An O atom (bonded to 1 Ga and 3 Zn; 3.56 Å from the defect) at an O vacancy (charge +2; the missing O was bonded to 1 In, 1 Ga and 1 Zn; nearest metals In at 2.2 Å, Ga at 2.4 Å, Zn at 2.7 Å, Zn at 2.8 Å and In at 3.2 Å) in glassy InGaZnO₄ was studied in HSE06 on r2SCAN geometries (remark: such values missed their lab check; a learned potential made the glass), where its oxygen-17 quadrupolar coupling C_Q equals 3.36 MHz.